Calculations on a (1 1 0)-oriented surface of NiPd₃PtFe₅ (P4mm) (7.5 Å film) with PBEsol yield a γ_surf of 2.29 J m-2.

Calculations on Sr₄As₂Te (Fd3̄m) with PET-OMAD-S (machine-learned potential) yield a heat of formation of -1.22 eV/atom.

Calculations on the neutral point defect V_Al (site 5 of 5) in Al₅Ga₂P₅As₂ (Cm) (28-atom cell, from the pure elements) with PBEsol yield an E_form of 4.59 eV.

Calculations on a neutral Sr vacancy in Sr2TlSbO6 (R-3) (30-atom cell, from the pure elements) with r2SCAN yield an E_form of 10.11 eV.

With HSE06, we obtain for a (1 0 0)-oriented surface of FeRuSi (Cmcm) (5.7 Å film) (remark: doubtful: it includes the strain energy of another functional's geometry) a γ_surf of 2.24 J m-2.

With PBEsol, we obtain for the neutral point defect V_Sb (site 3 of 3) in In₈P₃As₂Sb₃ (Cm) (48-atom cell, from the pure elements) an E_form of 1.52 eV.

With HSE06, we obtain for the point defect Y_Ca in anhydrite III (calcium sulphate) (P6₄22) (1 in 6) (remark: doubtful: it includes the strain energy of another functional's geometry) a substitution energy of 2.16 eV.

Calculations on a (112̄0)-oriented surface of Sn₄AuNi₂ (R3̄m) (6.3 Å film) with PBEsol yield an average DOS within approximately ±0.2 eV of the Fermi level of 0.594 states/eV per atom.